First-principles data

Formula; Case; Functional; Remark; Product-state energy referenced to the isolated neutral passivated defect and gaseous H2O [eV]
As DB (AsGaIn back-bonded) near Al2O3/In0.5Ga0.5As(001) with As termination; 1.4 Å into the In0.5Ga0.5As from interface 2, the lower As-terminated (001) face of In0.5Ga0.5As against Al2O3, total charge 0, reaction: As-H + H2O → As-OH + H2; HSE06; "one path at one site in one model; an end point may not be fully relaxed; may include a change elsewhere in the stack; not checked against measurements"; 0.79
Ge_2O≡Ge dangling bond near the Ge(001)/HfO2 interface; 0.4 Å into the Ge from interface 2, the lower (001) face of Ge against HfO2, total charge 0, reaction: Ge-H + H2O → Ge-OH + H2; HISS; "one path at one site in one model; an end point may not be fully relaxed; may include a change elsewhere in the stack; not checked against measurements"; -0.04